Computed values

Compound & Space group & System & Method & Result \\
\hline
Sn2AuPtBa (100) surface & P4/nmm, #129 & terminated by Sn2AuPtBa over Sn2AuPtBa & r²SCAN & vertical relaxation of surface barium (negative towards the centre of the slab) 0.01 angstrom; vertical relaxation of surface platinum (negative towards the centre of the slab) -0.24 angstrom; vertical relaxation of surface gold (negative towards the centre of the slab) -0.17 angstrom \\
Sr2N & R-3m & (01-111) surface, ending in Sr over Sr, N and Sr & r2SCAN+rVV10 & surface energy γ 0.7 J m⁻² \\